Computed values

Y on Cd's site in zinc-blende CdTe in F-43m (charge +1, atom: Te with 3 Cd at 2.89 Å and 1 Y at 2.95 Å, 3.0 Å from the defect) was studied in PBEsol ΔSCF on r²SCAN geometries (remark: such values missed their lab check, which had only other elements), where its Te 3d core-level binding energy shift from the defect-free crystal equals 0.29 eV.